DFT results

Calculations on gaseous EtCHO (name: propanal) with ωB97X-D3(BJ) yield a Hirshfeld charge of the CH3 group of 0.03 e, a Hirshfeld charge of the CH2 group of 0.03 e, a Hirshfeld charge of the CH group of 0.18 e and a Hirshfeld partial charge on oxygen of -0.24 e.
With ωB97M-V/SMD//B3LYP-D4 with no outer waters, we obtain for the reduction [SnF(OH)4(H2O)]⁻ + 2 H⁺ + 2 e⁻ → [SnF(OH)2]⁻ + 3 H2O in aqueous solution (remark: this method missed its lab check; the method's mean absolute error on like measurements is 0.49 V) a standard redox potential (vs. SHE) of 0.26 V.